Compound; Symmetry; Case; Theory; Remark; Result
a-InGaZnO4 cooled at a rate of 3 × 10¹² K/s; -; "In atom (neighbours O at 2.03, 2.13, 2.16, 2.22 and 2.29 Å; nearest metal Zn at 3.07 Å; 2.91 Å from the defect) at interstitial H (charge +1; as a hydroxyl; nearest metals Zn at 2.4 Å, Zn at 2.4 Å, In at 2.6 Å, Zn at 2.7 Å and In at 2.9 Å)"; r2SCAN ΔSCF; "not checked against measurements; a learned potential made the glass; without the cell's charged background, about 0.2 eV higher per unit of positive charge"; In 3d BE shift vs. mean In BE of the defect-free film 0.26 eV
amorphous Al2O3 on the (001) surface of bixbyite In2O3; -; "In atom (bonded to 6 O at 2.13 to 2.22 Å; 6.2 Å into the bixbyite In2O3 from the interface) in a stack"; PBEsol ΔSCF on HSE06 geometries; "atoms' shifts narrowly missed their lab check; one small model of the interface"; "core-level In 3d binding-energy shift (relative to the mean line inside the bixbyite In2O3) 0.00 eV; initial-state part of the In 3d shift (relative to the mean line inside the bixbyite In2O3) 0.00 eV; final-state (screening) part of the In 3d shift (relative to the mean line inside the bixbyite In2O3) 0.00 eV"
amorphous HfO2 on amorphous InGaZn4O7; -; "In atom (bonded to 5 O at 2.07 to 2.29 Å; 4.8 Å into the amorphous InGaZn4O7 from the interface) in a stack"; HSE06 ΔSCF; "atoms' shifts narrowly missed their lab check; one small model of the interface"; In 3d core-level shift with respect to the mean binding energy in the a-InGaZn4O7 interior 0.21 eV
amorphous In-Ga-Zn-O (In:Ga:Zn = 3:2:1); -; "In atom (neighbours O at 2.16, 2.18, 2.19 and 2.25 Å; H at 1.78 Å; nearest metal Ga at 2.93 Å; 1.78 Å from the defect) at an O vacancy holding two H (charge 0; as two H on metals; the missing O was bonded to 2 In and 1 Zn; nearest metals In at 2.0 Å, Zn at 2.3 Å, In at 2.4 Å, Ga at 2.8 Å and Ga at 3.4 Å)"; LAK ΔSCF on r2SCAN geometries; "not checked against measurements; a learned potential made the glass"; In 3d BE shift vs. mean In BE of the defect-free film 0.65 eV
all-amorphous HfO2-on-In2O3 stack; -; "In atom (bonded to 4 O at 2.06 to 2.31 Å and 1 N at 2.13 Å; bonded to the added N; 2.4 Å into the amorphous In2O3 from the interface) at an O vacancy with added NH (charge +2; 1.3 Å into the amorphous In2O3 from the interface) in a stack"; r2SCAN ΔSCF on HSE06 geometries; "atoms' shifts narrowly missed their lab check; one small model of the interface; includes a wider rearrangement of the stack"; In 3d XPS peak shift toward higher binding energy from the average position inside the amorphous In2O3 before the defect is introduced -0.01 eV
amorphous In-Ga-Zn-O (In:Ga:Zn = 3:1:1); -; "In atom (neighbours O at 2.07, 2.10, 2.14, 2.18, 2.19 and 2.29 Å; nearest metal Ga at 3.06 Å), defect-free, quenched sample 1"; LAK ΔSCF on r2SCAN geometries; "not checked against measurements; a learned potential made the glass"; In 3d BE shift vs. mean In BE of the defect-free film -0.38 eV
amorphous In-Ga-Zn-O (In:Ga:Zn = 1:1:2); -; "In atom (neighbours O at 2.09, 2.13, 2.22, 2.22, 2.26 and 2.26 Å; nearest metal Zn at 3.13 Å), defect-free, quenched sample 2"; HSE06 ΔSCF on r2SCAN geometries; "not checked against measurements; a learned potential made the glass"; In 3d BE shift vs. mean In BE of the defect-free film -0.29 eV
amorphous In-Ga-Zn oxide (In:Ga:Zn = 10:1:1); -; "In atom (neighbours O at 2.15, 2.17, 2.18, 2.18, 2.22 and 2.22 Å; nearest metal In at 3.14 Å; 2.91 Å from the defect) at interstitial H (charge +1; as a hydroxyl; nearest metals In at 2.5 Å, In at 2.6 Å, In at 2.8 Å, In at 2.9 Å and In at 2.9 Å)"; r2SCAN ΔSCF; "not checked against measurements; a learned potential made the glass; the structure isn't a minimum in HSE06; includes a lasting rearrangement of the glass; without the cell's charged background, about 0.2 eV higher per unit of positive charge"; In 3d BE shift vs. mean In BE of the defect-free film -0.30 eV
amorphous In-Ga-Zn oxide (In:Ga:Zn = 2:1:2); -; "In atom (with a share of the trapped electrons; neighbours O at 2.13, 2.17, 2.24 and 2.41 Å; nearest metal Zn at 2.53 Å; 2.88 Å from the defect) at interstitial H (charge -1; as a hydroxyl; nearest metals Zn at 2.6 Å, In at 2.7 Å, In at 2.7 Å, Zn at 2.9 Å and In at 2.9 Å)"; LAK ΔSCF on r2SCAN geometries; "not checked against measurements; a learned potential made the glass; it may ionize in a larger cell; metals trap two of the electrons, and in HSE06 such forms are almost never as stable as charge +1; without the cell's charged background, about 0.2 eV higher per unit of positive charge"; In 3d BE shift vs. mean In BE of the defect-free film -0.78 eV
amorphous In-Ga-Zn-O (In:Ga:Zn = 3:1:2); -; "In atom (neighbours O at 2.02, 2.07, 2.08, 2.22 and 2.33 Å; nearest metal Zn at 2.99 Å; 2.72 Å from the defect) at interstitial H (charge +1; as a hydroxyl; nearest metals In at 2.6 Å, In at 2.7 Å, In at 2.7 Å, Zn at 2.9 Å and Ga at 3.0 Å)"; HSE06 ΔSCF on r2SCAN geometries; "not checked against measurements; a learned potential made the glass; the structure isn't a minimum in HSE06; without the cell's charged background, about 0.2 eV higher per unit of positive charge"; In 3d BE shift vs. mean In BE of the defect-free film 0.02 eV
zinc-blende InP; F-43m; vacancy of In next to interstitial H, charge -2, atom: In with 4 P at 2.52 to 2.60 Å, 4.1 Å from the defect; r2SCAN ΔSCF; "such values missed their lab check, which had only other elements; one k-point can split like atoms by about 0.3 eV"; "In 3d core-level shift (CLS) referenced to the ideal bulk crystal -0.64 eV; initial-state In 3d binding-energy shift with respect to the pristine crystal -0.63 eV; final-state contribution to the In 3d core-level shift relative to the perfect crystal -0.01 eV"
amorphous form of In2O3; -; "In atom (with a share of the trapped electrons; neighbours O at 2.13, 2.19, 2.28 and 2.61 Å; nearest metal In at 3.04 Å; 1.51 Å from the defect) at an O vacancy (charge 0; the missing O was bonded to 3 In; nearest metals In at 1.5 Å, In at 1.8 Å, In at 3.0 Å, In at 3.6 Å and In at 3.7 Å)"; r2SCAN ΔSCF; "not checked against measurements; a learned potential made the glass"; In 3d BE shift vs. mean In BE of the defect-free film -0.12 eV
a-In-Zn-O (cation ratio In:Zn = 1:2); -; "In atom (neighbours O at 2.03, 2.15, 2.23 and 2.23 Å; H at 1.79 Å; nearest metal Zn at 2.87 Å; 1.79 Å from the defect) at an O vacancy holding one H (charge -1; as H on metal; the missing O was bonded to 4 In; nearest metals In at 1.9 Å, In at 2.2 Å, In at 2.3 Å, In at 2.7 Å and Zn at 2.9 Å)"; LAK ΔSCF on r2SCAN geometries; "not checked against measurements; a learned potential made the glass; it may ionize in a larger cell; metals trap two of the electrons, and in HSE06 such forms are almost never as stable as charge +1; without the cell's charged background, about 0.2 eV higher per unit of positive charge"; In 3d BE shift vs. mean In BE of the defect-free film -0.05 eV
amorphous In-Ga-Zn oxide (In:Ga:Zn = 4:1:1); -; "In atom (neighbours O at 2.16, 2.18, 2.32, 2.33 and 2.38 Å; H at 1.75 Å; nearest metal In at 3.20 Å; 1.75 Å from the defect) at interstitial H (charge -1; as H on metal; nearest metals In at 1.7 Å, In at 2.1 Å, In at 3.1 Å, Ga at 3.2 Å and Ga at 3.4 Å)"; HSE06 ΔSCF on r2SCAN geometries; "not checked against measurements; a learned potential made the glass; usually not the lowest form at this charge; without the cell's charged background, about 0.2 eV higher per unit of positive charge"; In 3d BE shift vs. mean In BE of the defect-free film 0.01 eV
amorphous In-Ga-Zn-O (In:Ga:Zn = 5:1:6); -; "In atom (with a share of the trapped electrons; neighbours O at 2.10, 2.11, 2.23 and 2.25 Å; nearest metal In at 2.88 Å; 2.35 Å from the defect) at an O vacancy holding one H (charge -1; as H on metal; the missing O was bonded to 3 In; nearest metals In at 1.9 Å, In at 2.2 Å, In at 2.4 Å, In at 2.5 Å and Ga at 3.6 Å)"; LAK ΔSCF on r2SCAN geometries; "not checked against measurements; a learned potential made the glass; it may ionize in a larger cell; metals trap two of the electrons, and in HSE06 such forms are almost never as stable as charge +1; includes a lasting rearrangement of the glass; without the cell's charged background, about 0.2 eV higher per unit of positive charge"; In 3d BE shift vs. mean In BE of the defect-free film -0.17 eV
amorphous In-Ga-Zn-O (In:Ga:Zn = 4:2:3); -; "In atom (with a share of the trapped electrons; neighbours O at 2.12, 2.16, 2.18 and 2.20 Å; nearest metal In at 3.09 Å; 2.07 Å from the defect) at an O vacancy (charge 0; the missing O was bonded to 3 In and 1 Zn; nearest metals In at 1.7 Å, In at 2.1 Å, Zn at 2.4 Å, In at 2.7 Å and Zn at 3.1 Å)"; HSE06 ΔSCF on r2SCAN geometries; "not checked against measurements; a learned potential made the glass; it may ionize in a larger cell"; In 3d BE shift vs. mean In BE of the defect-free film -0.83 eV
a-In-Ga-O (cation ratio In:Ga = 3:1); -; "In atom (with a share of the trapped electrons; neighbours O at 2.14, 2.18, 2.23 and 2.35 Å; nearest metal Ga at 2.70 Å; 3.79 Å from the defect) at an O vacancy holding one H (charge -1; as H on metal; the missing O was bonded to 1 In and 2 Ga; nearest metals Ga at 1.8 Å, In at 2.0 Å, Ga at 2.7 Å, Ga at 3.0 Å and Ga at 3.5 Å)"; r2SCAN ΔSCF; "not checked against measurements; a learned potential made the glass; it may ionize in a larger cell; metals trap two of the electrons, and in HSE06 such forms are almost never as stable as charge +1; without the cell's charged background, about 0.2 eV higher per unit of positive charge"; In 3d BE shift vs. mean In BE of the defect-free film -0.52 eV
amorphous In-Ga-Zn-O (In:Ga:Zn = 1:1:4); -; "In atom (with a share of the trapped electrons; neighbours O at 2.12, 2.16, 2.29 and 2.36 Å; nearest metal Zn at 2.80 Å; 4.91 Å from the defect) at an O vacancy holding one H (charge -1; as H on metal; the missing O was bonded to 4 Zn; nearest metals Zn at 1.9 Å, Zn at 2.1 Å, Zn at 2.1 Å, Zn at 2.8 Å and Zn at 3.0 Å)"; r2SCAN ΔSCF; "not checked against measurements; a learned potential made the glass; it may ionize in a larger cell; metals trap two of the electrons, and in HSE06 such forms are almost never as stable as charge +1; without the cell's charged background, about 0.2 eV higher per unit of positive charge"; In 3d BE shift vs. mean In BE of the defect-free film -0.67 eV
all-amorphous Al2O3-on-In3GaZn2O8 stack; -; "In atom (bonded to 6 O at 2.12 to 2.28 Å; 6.6 Å into the amorphous In3GaZn2O8 from the interface) in a stack"; r2SCAN ΔSCF on HSE06 geometries; "atoms' shifts narrowly missed their lab check; one small model of the interface"; In 3d core-level shift with respect to the mean binding energy in the a-In3GaZn2O8 interior -0.33 eV
amorphous In-Ga oxide (In:Ga = 1:1); -; random atom, defect-free; r2SCAN ΔSCF; "not checked against measurements; a learned potential made the glass"; "In 3d XPS binding-energy shift from the element's mean in the defect-free film (8-site average) -0.08 eV; ΔBE(In 3d) relative to the In mean in the defect-free film (min of 8 sites) -0.44 eV; In 3d core-level binding energy shift relative to the In average in the defect-free film (maximum over 8 sites) 0.51 eV; 1σ width of the In 3d core-level shift (CLS) distribution for 8 sites 0.29 eV; In 3d XPS binding-energy shift from the element's average in the defect-free film (mean over the 3 sites 5-fold coordinated by O) -0.03 eV; In 3d XPS binding-energy shift from the element's average in the defect-free film (mean over the 4 sites 6-fold coordinated by O) -0.02 eV"
amorphous In-Ga-Zn-O (In:Ga:Zn = 2:1:1); -; "In atom (with a share of the trapped electrons; neighbours O at 2.11, 2.22, 2.23 and 2.42 Å; nearest metal Zn at 2.56 Å; 2.94 Å from the defect) at an O vacancy holding one H (charge -1; as H on metal; the missing O was bonded to 2 In and 2 Zn; nearest metals Zn at 1.5 Å, Zn at 2.1 Å, In at 2.5 Å, In at 2.5 Å and In at 2.9 Å)"; HSE06 ΔSCF on r2SCAN geometries; "not checked against measurements; a learned potential made the glass; it may ionize in a larger cell; metals trap two of the electrons, and in HSE06 such forms are almost never as stable as charge +1; includes a lasting rearrangement of the glass; without the cell's charged background, about 0.2 eV higher per unit of positive charge"; In 3d BE shift vs. mean In BE of the defect-free film -0.37 eV
amorphous In-Ga-Zn oxide (In:Ga:Zn = 1:2:1); -; "In atom (neighbours O at 2.03, 2.12, 2.14, 2.16, 2.26 and 2.59 Å; nearest metal Ga at 3.24 Å; 2.59 Å from the defect) at interstitial H (charge +1; as a hydroxyl; nearest metals In at 2.5 Å, Ga at 2.5 Å, In at 2.6 Å, Ga at 3.0 Å and Ga at 3.0 Å)"; HSE06 ΔSCF on r2SCAN geometries; "not checked against measurements; a learned potential made the glass; includes a lasting rearrangement of the glass; without the cell's charged background, about 0.2 eV higher per unit of positive charge"; In 3d BE shift vs. mean In BE of the defect-free film 0.09 eV
a-In-Zn-O (cation ratio In:Zn = 5:1); -; "In atom (with a share of the trapped electrons; neighbours O at 2.13, 2.23 and 2.39 Å; nearest metal In at 2.99 Å; 3.69 Å from the defect) at interstitial H (charge -1; as a hydroxyl; nearest metals Zn at 2.1 Å, In at 2.5 Å, In at 2.5 Å, In at 2.6 Å and In at 3.2 Å)"; r2SCAN ΔSCF; "not checked against measurements; a learned potential made the glass; it may ionize in a larger cell; metals trap two of the electrons, and in HSE06 such forms are almost never as stable as charge +1; without the cell's charged background, about 0.2 eV higher per unit of positive charge"; In 3d BE shift vs. mean In BE of the defect-free film -0.12 eV
a-In-Ga-O (cation ratio In:Ga = 1:5); -; "In atom (with a share of the trapped electrons; neighbours O at 2.09, 2.21, 2.27 and 2.51 Å; nearest metal In at 2.77 Å; 4.6 Å from the defect) at interstitial H (charge -1; as a hydroxyl; nearest metals Ga at 2.4 Å, Ga at 2.7 Å, In at 2.7 Å, Ga at 2.9 Å and Ga at 3.6 Å)"; r2SCAN ΔSCF; "not checked against measurements; a learned potential made the glass; metals trap two of the electrons, and in HSE06 such forms are almost never as stable as charge +1; includes a lasting rearrangement of the glass; without the cell's charged background, about 0.2 eV higher per unit of positive charge"; In 3d BE shift vs. mean In BE of the defect-free film -0.42 eV